DFT results

At the r2SCAN level, a neutral Bi interstitial in CsMg4SbBi2 (space group P4/mmm) (32-atom cell, from the pure elements) (remark: doubtful) shows a defect formation energy of 2.20 eV.

At the MACE-MPA-0 (machine-learned potential) level, V_Pd^{×} in MnFe5Pd2 intermetallic (space group #47) (supercell size: 32 atoms, reference: pure elements) shows a defect formation energy of 1.65 eV.